Computed values

crystal	symmetry	functional	result	lab value
C6H16N6O10Zn	C2/c	r²SCAN+rVV10 shifted to the HSE06 gap	zero-frequency electronic refractive index 1.59; clamped-ion dielectric permittivity ε(∞) 2.53; index of refraction n for 589 nm light 1.61; static electronic birefringence 0.211; optical anisotropy Δn (589 nm) 0.223; Abbe no. 52	-
CH3Br	Cmc21	r²SCAN+rVV10 shifted to the HSE06 gap	zero-frequency electronic refractive index 1.67; clamped-ion dielectric permittivity ε(∞) 2.77; index of refraction n for 589 nm light 1.69; static electronic birefringence 0.117; optical anisotropy Δn (589 nm) 0.125; Abbe no. 47	-
TlDyCdCl6	P-31c	r²SCAN+rVV10 shifted to the HSE06 gap	zero-frequency electronic refractive index 1.81; clamped-ion dielectric permittivity ε(∞) 3.26; index of refraction n for 589 nm light 1.84; static electronic birefringence 0.007; optical anisotropy Δn (589 nm) 0.007; Abbe no. 30	-
beta-vanadyl sulfate	-	r²SCAN+U shifted to the HSE06 gap	zero-frequency electronic refractive index 1.85; clamped-ion dielectric permittivity ε(∞) 3.42; index of refraction n for 589 nm light 1.89; static electronic birefringence 0.275; optical anisotropy Δn (589 nm) 0.302; Abbe no. 32	VO(SO4) (phase not stated): refractive index = 1.778 (at 589 nm, middle principal value)
AgGaI4	I-4	r²SCAN+rVV10 shifted to the HSE06 gap	zero-frequency electronic refractive index 2.12; clamped-ion dielectric permittivity ε(∞) 4.51; index of refraction n for 589 nm light 2.22; static electronic birefringence 0.004; optical anisotropy Δn (589 nm) 0.004; Abbe no. 14	-
Sr2Fe2O5	Fmmm	r²SCAN+U shifted to the HSE06 gap	zero-frequency electronic refractive index 2.03; clamped-ion dielectric permittivity ε(∞) 4.10; index of refraction n for 589 nm light 2.10; static electronic birefringence 0.088; optical anisotropy Δn (589 nm) 0.102; Abbe no. 17	-
TiGeSe6	C2/m	r²SCAN+rVV10 shifted to the HSE06 gap	zero-frequency electronic refractive index 3.84; clamped-ion dielectric permittivity ε(∞) 14.8; index of refraction n for 589 nm light 4.29; static electronic birefringence 1.266; optical anisotropy Δn (589 nm) 1.322; direct optical absorption onset E_onset at 1 μm⁻¹ 1.03 eV	-
Er(ClO4)3·H2O	P-1	r²SCAN shifted to the HSE06 gap	zero-frequency electronic refractive index 1.62; clamped-ion dielectric permittivity ε(∞) 2.61; index of refraction n for 589 nm light 1.63; static electronic birefringence 0.015; optical anisotropy Δn (589 nm) 0.015; Abbe no. 70	-
LaBiSnO6	P-31c	r²SCAN shifted to the HSE06 gap	zero-frequency electronic refractive index 1.99; clamped-ion dielectric permittivity ε(∞) 3.95; index of refraction n for 589 nm light 2.04; static electronic birefringence 0.053; optical anisotropy Δn (589 nm) 0.056; Abbe no. 24	-
K3Nb3Si2O13	P-62c	r²SCAN shifted to the HSE06 gap	zero-frequency electronic refractive index 1.98; clamped-ion dielectric permittivity ε(∞) 3.92; index of refraction n for 589 nm light 2.04; static electronic birefringence 0.117; optical anisotropy Δn (589 nm) 0.143; Abbe no. 21	-
NaIn2TiI6	P1	r²SCAN+U+rVV10 shifted to the HSE06 gap	zero-frequency electronic refractive index 2.31; clamped-ion dielectric permittivity ε(∞) 5.32; index of refraction n for 589 nm light 2.65; static electronic birefringence 0.120; optical anisotropy Δn (589 nm) 0.380; direct optical absorption onset E_onset at 1 μm⁻¹ 1.96 eV	-
RbPuGeSe3	P21/m	r²SCAN+rVV10 shifted to the HSE06 gap	zero-frequency electronic refractive index 2.60; clamped-ion dielectric permittivity ε(∞) 6.76; index of refraction n for 589 nm light 2.92; static electronic birefringence 0.554; optical anisotropy Δn (589 nm) 0.772; direct optical absorption onset E_onset at 1 μm⁻¹ 1.48 eV	-
Cs8O3Cl2	C2/m	r²SCAN+rVV10 shifted to the HSE06 gap	zero-frequency electronic refractive index 1.75; clamped-ion dielectric permittivity ε(∞) 3.06; index of refraction n for 589 nm light 1.82; static electronic birefringence 0.049; optical anisotropy Δn (589 nm) 0.068; direct optical absorption onset E_onset at 1 μm⁻¹ 2.74 eV	-
MnTaV2O8	Cmmm	r²SCAN+U shifted to the HSE06 gap	zero-frequency electronic refractive index 2.64; clamped-ion dielectric permittivity ε(∞) 6.99; index of refraction n for 589 nm light 3.05; static electronic birefringence 0.249; optical anisotropy Δn (589 nm) 0.501; direct optical absorption onset E_onset at 1 μm⁻¹ 2.25 eV	-
Fr2NaLuBr6	Fm-3m	r²SCAN+rVV10 shifted to the HSE06 gap	zero-frequency electronic refractive index 1.80; clamped-ion dielectric permittivity ε(∞) 3.25; index of refraction n for 589 nm light 1.84; Abbe no. 33; direct optical absorption onset E_onset at 1 μm⁻¹ 5.72 eV; theoretical E_onset − Eg 0.15 eV	-
C10H16BrN2S4Sb	P-1	r²SCAN+rVV10 shifted to the HSE06 gap	zero-frequency electronic refractive index 1.98; clamped-ion dielectric permittivity ε(∞) 3.93; index of refraction n for 589 nm light 2.07; static electronic birefringence 0.180; optical anisotropy Δn (589 nm) 0.217; Abbe no. 15	-
spinel zinc indate	Fd-3m	r²SCAN shifted to the HSE06 gap	zero-frequency electronic refractive index 1.97; clamped-ion dielectric permittivity ε(∞) 3.86; index of refraction n for 589 nm light 2.02; Abbe no. 21; direct optical absorption onset E_onset at 1 μm⁻¹ 3.42 eV; theoretical E_onset − Eg 0.47 eV	-
C7H3F3O2	P21/c	r²SCAN+rVV10 shifted to the HSE06 gap	zero-frequency electronic refractive index 1.75; clamped-ion dielectric permittivity ε(∞) 3.05; index of refraction n for 589 nm light 1.79; static electronic birefringence 0.345; optical anisotropy Δn (589 nm) 0.394; Abbe no. 20	-
Sr3As4	Fdd2	r²SCAN+rVV10 shifted to the HSE06 gap	zero-frequency electronic refractive index 3.16; clamped-ion dielectric permittivity ε(∞) 9.98; index of refraction n for 589 nm light 3.73; static electronic birefringence 0.520; optical anisotropy Δn (589 nm) 1.544; direct optical absorption onset E_onset at 1 μm⁻¹ 1.44 eV	-
MnNbMoO6	P42nm	r²SCAN+U shifted to the HSE06 gap	zero-frequency electronic refractive index 2.62; clamped-ion dielectric permittivity ε(∞) 6.89; index of refraction n for 589 nm light 3.30; static electronic birefringence 0.238; optical anisotropy Δn (589 nm) 0.946; direct optical absorption onset E_onset at 1 μm⁻¹ 1.88 eV	-
CaMn2F6	P42/mnm	r²SCAN+U shifted to the HSE06 gap	zero-frequency electronic refractive index 1.47; clamped-ion dielectric permittivity ε(∞) 2.15; index of refraction n for 589 nm light 1.48; static electronic birefringence 0.023; optical anisotropy Δn (589 nm) 0.024; Abbe no. 76	-
Ni9O10	P-1	r²SCAN+U shifted to the HSE06 gap	zero-frequency electronic refractive index 2.44; clamped-ion dielectric permittivity ε(∞) 5.95; index of refraction n for 589 nm light 2.93; static electronic birefringence 0.287; optical anisotropy Δn (589 nm) 0.812; direct optical absorption onset E_onset at 1 μm⁻¹ 2.00 eV	-
BaBSe3	P21/c	r²SCAN+rVV10 shifted to the HSE06 gap	zero-frequency electronic refractive index 2.51; clamped-ion dielectric permittivity ε(∞) 6.31; index of refraction n for 589 nm light 3.00; static electronic birefringence 0.504; optical anisotropy Δn (589 nm) 1.270; direct optical absorption onset E_onset at 1 μm⁻¹ 2.23 eV	-
Rb2KCuO2	Pnnm	r²SCAN shifted to the HSE06 gap	zero-frequency electronic refractive index 1.78; clamped-ion dielectric permittivity ε(∞) 3.17; index of refraction n for 589 nm light 1.84; static electronic birefringence 0.040; optical anisotropy Δn (589 nm) 0.053; Abbe no. 16	-